Computed values

HSE gives selenium replacing phosphorus (SeP) in Ca₂Cu₄PSi₃ (space group P4mm) (1 of 4 replaced) a substitution energy of -0.06 eV. r2SCAN+rVV10 predicts that a neutral Cu interstitial in MnGeCl4 (space group C2/m) (36-atom cell) has a greatest distance moved by any host atom of 0.441 angstrom. r2SCAN+SOC gives a neutral platinum vacancy (VPt) in InPdPtY (space group P6₃mc) (32-atom supercell, elemental reference states) (remark: doubtful: it includes the strain energy of another functional's geometry) an E_f of 2.07 eV. r2SCAN+SOC gives the (110) surface of SnPtGe (space group F-43m) (4.4 Å film) a density of states within about 0.2 eV of the Fermi energy of 0.437 states/eV per atom. PBEsol+DMFT predicts that the (010) surface of KO₅RuSr₂ (space group Immm) (12.2 Å thick film) (remark: not the ground state) has a max. long-lived d moment (PM state) of 2.367 μ_B and a max. instantaneous d moment of 2.680 μ_B. GGA-PBEsol predicts that the (010) surface of CuGa₃In (space group P2₁/m) (5.8 Å thick film) has a surface energy γ of 0.77 J m-2. GGA-PBEsol gives the (0001) surface of Ba₃CrN₃ (space group P6₃/m) (8.1 Å thick film) a workfunction of 2.34 eV. r²SCAN predicts that IrNiCuGa3 (space group P4mm) has a unit cell dimension a of 3.004 angstrom, a lattice parameter c of 8.657 angstrom, a crystallographic density Dx of 11.13 g/cm^3, a ⟨dNN⟩ of 2.548 angstrom and a mean Ga–neighbor distance (8 nearest neighbors) of 2.569 angstrom. HSE gives the (010) surface of Be₂SSe₄Zn₃ (space group Cm) (3.8 Å thick film) a surface energy γ of 0.27 J m-2. r2SCAN+rVV10 gives antimony replacing tellurium (SbTe) (site 5 of 6) in Mo₃S₂Te₆W (space group P3m1) (1 of 18 replaced) a calculated HOMO-LUMO gap of 0.000 eV. r²SCAN predicts that a 2D slab of CdO₈Sn₇ (space group Pmm2) (1-layer-thick film) (remark: doubtful: it includes the strain energy of another functional's geometry) has a ΔHf of -1.25 eV/atom. r²SCAN predicts that AgCdGaTe₄Zn (space group Pm) has a shear sound speed (polycrystalline) of 1.664 km s⁻¹ and a Debye temperature ΘD from the average sound velocity of 176.3 K. GGA-PBEsol predicts that a (0001) thin film of Al₂Cu₂Ni (thickness: approx. 10 Å, indexing: ordered cell, substitution: Mn for outermost Al) has a workfunction of 4.31 eV. r²SCAN gives AuIn (space group P2₁/m) a density of states within about 0.4 eV of the Fermi energy of 0.284 states/eV per atom. r²SCAN gives a neutral uranium vacancy (VU) in potassium uranate (space group I4/mmm) (simulation box of 35 atoms) a cell spin magnetic moment of 6 μ_B and a highest spin magnetic moment among all atomic sites of 1.009 μ_B. optB88-vdW predicts that a neutral platinum vacancy (VPt) in Ag₅Pt₄ (space group I4/mmm) (27-atom host supercell, Ag-rich regime) (remark: doubtful: it includes the strain energy of another functional's geometry) has an E_f of 0.77 eV. HSE gives Al₃HfScZr (space group Imm2) (remark: doubtful: it includes the strain energy of another functional's geometry) a mixing enthalpy with respect to Imma ScZr₂Al₃ and Imma ScHf₂Al₃ of -1.528 meV/atom. RS-DDH predicts that tin replacing iridium (SnIr) in H₆IrKPb (space group P3m1) (dopant: Sn, 12.5%) has a calculated widest band gap in the vicinity of the Fermi level of 1.593 eV, a cell spin magnetic moment of 1 μ_B and a highest spin magnetic moment among all atomic sites of 0.099 μ_B. r²SCAN predicts that AlMn₂O₆ (space group P3̄1m) has a total magnetic moment per atom of 0.56 μB per atom. HSE gives zinc replacing scandium (ZnSc) in PdScY (space group P31m) (1 of 9 replaced) a substitution energy of -0.23 eV. HSE12s gives the (101) surface of Fe₂Ni₂PdPt (space group P4/mmm) (5.1 Å thick film) (remark: doubtful: the run may have ended in a false, metastable or unconverged electronic or spin state) a total magnetic moment per atom of 1.62 μB per atom. DFT-LDA gives CuGe₄Ni₃Y₂ (space group P4̄m2) a density of states within about 0.4 eV of the Fermi energy of 0.466 states/eV per atom. PET-OMAD-S (machine-learned potential) predicts that In₅P₃Sb₂ (space group C2) has a ΔHf of -0.13 eV/atom. WC gives the (001) surface of MgSbZr (space group P4/nmm) (14.7 Å thick film) a density of states within about 0.2 eV of the Fermi energy of 0.323 states/eV per atom. optB88-vdW predicts that arsenic replacing zinc (AsZn) in cubic zinc peroxide (1 of 16 replaced) has a cell spin magnetic moment of 0.998 μ_B and a highest spin magnetic moment among all atomic sites of 0.053 μ_B. MACE-MPA-0 (machine-learned potential) predicts that nickel replacing titanium (NiTi) in L12 Pd₃Ti (space group Pm3̄m) (1 of 8 replaced) has a substitution energy of 2.13 eV. GGA-PBEsol predicts that a neutral platinum vacancy (VPt) (10-fold site) in AlHfPt (space group P6̄2c) (36-atom supercell, elemental reference states) has an E_f of 4.16 eV. GGA-PBEsol gives a neutral magnesium vacancy (VMg) (site 2 of 2) in Ga₂Mg₃N₈Si₃ (space group P4̄) (simulation box of 32 atoms) a calculated widest band gap in the vicinity of the Fermi level of 1.698 eV and a calculated HOMO-LUMO gap of 0.365 eV. r²SCAN gives Ir₈NbTa₃ (space group P1) a calculated bandgap energy of 0.00 eV. GGA-PBEsol gives Ac₃La (space group Pm3̄m) a K0 of 26 GPa. r2SCAN-L predicts that Al₂BaMg₆ (space group P4/mmm) has a ΔHf of -0.11 eV/atom. Measurements on bulk Y2O3 (cubic, Ia-3) find a band gap of 5.6 eV. r²SCAN predicts that the (001) surface of Gd2S3-type yttria (space group Pnma) (6.4 Å thick film) has a calculated bandgap energy of 4.07 eV.